First-principles data

LC-ωPBE-D3(BJ)/SMD//B3LYP-D4 run on the aqueous cleavage of the Si-Si bond of SiF3-Si(SiH3)2GeH3 (a cluster model of SiGe) by HF, 3 further explicit waters, etchant at 1 mol/L, associative path (remark: this method missed its lab check) finished: ΔG(separated reactants → reactant complex) at 25 °C = 31.6 kJ mol⁻¹, relative Gibbs energy of intermediate 1 (adduct, 25 °C, separated reactants = 0) = 6.8 kJ mol⁻¹, G(TS2) − ΣG(isolated reactants) for the Si–O bond-forming step at 25 °C = 49.8 kJ mol⁻¹, G(INT2, adduct) − G(separated reactants) at 25 °C = 34.2 kJ mol⁻¹, Gibbs energy of the third transition state relative to the separated reactants (Si-Si breaks and H transfer, 25 °C) = 107.1 kJ/mol, ΔGPC relative to isolated reactants (T = 25 °C) = -76.5 kJ mol⁻¹